Calculated properties

Calculations on Th3N2S2F2 (I4mm, tetragonal) with vdW-DF3-opt2 yield a formation energy of -2.7 eV/atom.